compound  space group  case  theory  remark  binding energy of the solute–vacancy pair (positive values mean binding) [eV]
NNb  P$\bar{6}$m2, No. 187  Pd diffusion via vacancies, on N's site, paired with a vacancy of N  PBEsol on r2SCAN geometries  not checked against measurements; the host rearranges differently round the pair and the lone vacancy  0.70
AlIr  Pm$\bar{3}$m, No. 221  Ti diffusion via vacancies, on Al's site, paired with a vacancy of Al  PBEsol on r2SCAN geometries  not checked against measurements  0.09
RuAl  Pm-3m  Sc migration by the vacancy mechanism, on Al's site, paired with a vacancy of Al  PBEsol on r2SCAN geometries  not checked against measurements; a structure wasn't relaxed in its final electronic state; the vacancy wasn't relaxed in its final electronic state; in the lowest pair an atom of Ru has filled the Al vacancy and left its own site empty  0.17
B$_{2}$Zr  P6/mmm, No. 191  Sn diffusion via vacancies, on Zr's site, paired with a vacancy of Zr  PBEsol on r2SCAN geometries  not checked against measurements; may not be converged with the cell's size  0.52